Calculated properties

trigonal In3GaTe2Se2 in #156, under uniaxial strain of -4.5% in the [1-100] direction by PBE+D3(BJ) → lattice constant a 3.998 Å, lattice constant c 16.97 Å, density 5.683 g/cm³, mean distance to the nearest neighbour 2.679 Å, shortest distance from Ga to its first shell of neighbours 2.620 Å, longest distance from Ga to its first shell of neighbours 2.684 Å
monoclinic Ti2GeSi3 in #13, (001)-plane biaxial strain: -2% by DFT (PBEsol) → lattice constant a 4.718 Å, lattice constant b 8.112 Å, lattice constant c 4.909 Å, density 5.094 g/cm³, mean distance to the nearest neighbour 2.539 Å, shortest distance from Ti to its first shell of neighbours 2.546 Å